DFT results

Crystal; Symmetry; System; Theory; Remark; Result
Pd3NiSb8; R-3; -; OFR2; -; density of states within about 0.4 eV of the Fermi level 0.380 states/eV per atom
YCu2As2; P-3m1; neutral Y vacancy, 30-atom cell; GGA-PBEsol; -; density of states within about 0.4 eV of the Fermi level 0.515 states/eV per atom
Sr2Rh3PdGe4; P-4m2, No. 115; neutral vacancy on the Rh sublattice (VRh) (5-fold site), 30-atom cell; GGA-PBEsol; -; density of states within about 0.4 eV of the Fermi level 0.596 states/eV per atom
Sc6HfZrO2; Cm; -; GGA-PBEsol; -; "density of states within about 0.4 eV of the Fermi level 1.045 states/eV per atom; shear modulus (Hill average) 51.00 GPa; Young's modulus (Hill average) 129.3 GPa; highest zone-centre vibration of the computed cell 472.7 cm⁻¹; energy of mixing from Sc3ZrO and Sc3HfO in the Cm structure -0.711 meV/atom; Poisson's ratio (Hill average) 0.267"
CaAuAl; Pnma, No. 62; neutral vacancy on the Ca sublattice (VCa), 24-atom cell; r2SCAN+SOC; -; density of states within about 0.4 eV of the Fermi level 0.412 states/eV per atom
ZrSnS2Te2; P3m1, No. 156; Sb substituting for Sn (SbSn) (next to 6 Te), 1 in 8; DFT-LDA; -; density of states within about 0.4 eV of the Fermi level 0.354 states/eV per atom
CaAu2Al; Pnma; -; HISS; -; density of states within about 0.4 eV of the Fermi level 0.262 states/eV per atom
Pd5Al3; P63/mcm, No. 193; neutral native Al interstitial (Al_{i}), 32-atom cell; MS2; doubtful: the average over energy may be far from the value at the Fermi level itself, and can even change the other way; density of states within about 0.4 eV of the Fermi level 0.291 states/eV per atom
Ni12Sn3Bi; P4/mmm; Zn substituting for Ni (site 3 of 5), 8.33% Zn; r2SCAN+rVV10; -; density of states within about 0.4 eV of the Fermi level 0.668 states/eV per atom
Zr4N; Pm-3m, No. 221; -; r2SCAN meta-GGA; -; density of states within about 0.4 eV of the Fermi level 0.807 states/eV per atom
perovskite LiNiH3; -; neutral B at an interstitial site (B_{i}), 40-atom cell; r2SCAN+rVV10; -; density of states within about 0.4 eV of the Fermi level 0.143 states/eV per atom
Ni3Sn; I4/mmm, No. 139; -; OFR2; -; density of states within about 0.4 eV of the Fermi level 0.966 states/eV per atom